Simulation summary

Formula & System & Theory & Remark & IR band intensity per simulation cell (electric field along the surface normal) [km/mol] \\
\hline
α-cristobalite SiO2(101) with a single-silanol density of 4.9 nm⁻² & band of the torsion of OH bonded to Si (mixed with the Si-O stretch of OH bonded to Hf and Si; bend of OH bonded to Hf; one mode per cell) at the reacting site after the step O-HfCl3* + H2O → O-HfCl2(OH)* + HCl (earlier: HfCl4 binds at O-H and loses Cl as HCl), 1.6 nm² cell & r2SCAN+rVV10 & not checked against measurements; the product may have lower forms & 7.3 \\
otherwise H-covered Si(110) & band of the scissor of SbH2 bonded to Si (one mode per cell) at the reacting site after the step SbH3(g) → SbH2* + H* (at two bonded surface atoms (bare Si and bare Si)), 1.3 nm² cell & rev-vdW-DF2 & not checked against measurements; the product may have lower forms & 4.0 \\
bare (0001) facet of β-phase Si3N4 & band of the N-C stretch of CH3 bonded to N (mixed with the rock of CH3 bonded to C; the higher in wavenumber of 2 such; one mode per cell) at the reacting site after the step Hf(NEtMe)4 → Hf(NEtMe)3* + NEtMe*, 1.5 nm² cell & GGA-PBEsol & not checked against measurements; the product may have lower forms & 15 \\